Simulation summary

Formula & System & Functional & Remark & ¹⁷O C_Q [MHz] \\
\hline
InGaZnO$_{4}$ (amorphous) & O atom (bonded to 2 Ga and 1 Zn; 3.63 Å from the defect) at interstitial H (charge -1; as a hydroxyl; nearest metals Zn at 2.4 Å, Zn at 2.5 Å, Zn at 2.6 Å, In at 2.6 Å and Ga at 2.8 Å) & HSE06 on r²SCAN geometries & such values missed their lab check; a learned potential made the glass; it may ionize in a larger cell; metals trap two of the electrons, and in HSE06 such forms are almost never as stable as charge +1 & 4.52 \\